First-principles data

r²SCAN gives Sn8Bi2As3P [Pm] an enthalpy of formation of 0.0 eV per atom. mBEEF gives a palladium atom occupying a silver lattice site (next to 8 Ca) in Ca6IrAg5 [C2/m] (1 in 15) (remark: doubtful: it includes the strain energy of another functional's geometry) a ΔE_sub of -0.7 eV. GGA-PBEsol gives a chlorine atom occupying a sulfur lattice site in Cs2SeS2 [Cmc2_1] (1 in 12) a M_tot per cell of 1 μ_B and a largest local spin magnetic moment μ_spin of 0.228 μ_B. SG4 predicts that a neutral native strontium interstitial in SrCaAg2 [Pmma] (32-atom cell) has a DOS near EF (about ±0.4 eV) of 0.593 states/eV per atom. HSE gives the (110) surface of AgCu [P4/mmm] (6.1 Å film) (remark: doubtful) a DOS near EF (about ±0.2 eV) of 0.176 states/eV per atom. EV93 predicts that the (11-20) surface of PtNiAgAl3 [P3m1] (8.6 Å film) has a WF of 3.9 eV. LDA+U predicts that Mo substituting for U in KUO3 [Pm-3m] (1 in 7) has a M_tot per cell of 7 μ_B and a largest local spin magnetic moment μ_spin of 0.851 μ_B. HSE12s predicts that the (10-10) surface of Y3PtIn3Sn2 [P-62m] (19.5 Å film) (remark: doubtful: it includes the strain energy of another functional's geometry) has a surface energy σ of 0.7 J/m². GGA-PBEsol predicts that the (110) surface of TaAu4 [I4/mmm] (8.2 Å film) has a DOS near EF (about ±0.2 eV) of 0.622 states/eV per atom. GGA-PBEsol predicts that PtPdNi3 [C2/m] has a DOS near EF (about ±0.4 eV) of 1.479 states/eV per atom, a spin polarization near EF of -52.82 % and a largest local spin magnetic moment μ_spin of 0.800 μ_B. HSE predicts that the (10-11) surface of Sn3Sb2Se6 [P-31m] (9.3 Å film) (remark: doubtful: this k-mesh is coarse for a metal) has a conduction band minimum below the vacuum level of 3.6 eV. r²SCAN predicts that a neutral Co interstitial in rock-salt InN [Fm-3m] (32-atom cell) (remark: doubtful: the moment doesn't fit the electron count, so bands are partly filled on this k-mesh) has a M_tot per cell of 1.153 μ_B and a largest local spin magnetic moment μ_spin of 1.053 μ_B. HSE gives the (010) surface of Ag2H2F5 [Immm] (7.2 Å film) a calculated energy band gap of 0.0 eV. GGA-PBEsol predicts that UCoAl [P-62m] (remark: doubtful) has a magnetic moment of 0.3 μB/atom. LDA predicts that the (100) surface of In4SbSe3 [I4/mmm] (8.8 Å film) has a WF of 4.6 eV. PET-OMat-S (machine-learned potential) gives the (001) surface of VRh [P2/m] (19.5 Å film) a surface energy σ of 2.2 J/m².